r²SCAN+rVV10 run on OH-terminated amorphous SiO2 (4.1 OH nm⁻²), reaction O-H* + MoCp2H2 → O-MoH2(C5H5)* + CpH (MoCp2H2 = bis(cyclopentadienyl)dihydridomolybdenum), 1.45 nm² of surface per supercell (remark: one patch of a glass that a learned potential made; the reference surface relaxed to a lower form; the slab has a lower form) finished: Mo–O bond length of the newly formed bond in the product = 1.95 Å
r²SCAN+rVV10 run on bare amorphous HfO2, reaction MoO2Cl2 → MoO2Cl* + Cl* (dissociative adsorption), 1.19 nm² cell (remark: one patch of a glass that a learned potential made) finished: new Mo-O bond length in the product = 1.78 Å, new Cl-Hf bond length in the product = 2.41 Å